DFT results

## amorphous HfO2 with a surface F density of 6.7 nm⁻², tricarbonyl(trimethylenemethane)ruthenium adsorbed, 1.19 nm² periodic slab model
r²SCAN+rVV10 results
remark: one patch of a glass that a learned potential made; the slab has a lower form
shortest distance from the molecule's O to the surface's Hf: 2.44 Å
sum of the Bader net atomic charges over the adsorbed molecule: 0.04 e

## bare TiN(100), reaction MoCl5 → MoCl4* + Cl* at a full inhibitor layer of p-toluidine (bound by toluidine → C7H8N* + ½ H2; 5.6 per nm²), less one molecule per cell,, 1.78 nm² cell
rev-vdW-DF2//r²SCAN+rVV10 results
remark: not checked against measurements; from a constrained structure, not a true saddle; the top may be a constrained point on the way into the layer
ΔE_TS (vs. separated reactants): 1.35 eV
ΔE_TS, inhibited minus uninhibited surface, each at its best site: 6.18 eV